According to SevenNet-l3i5 (machine-learned potential), CaPtSn [P4/nmm] has a mean atomic volume of 25.4 Å3/atom.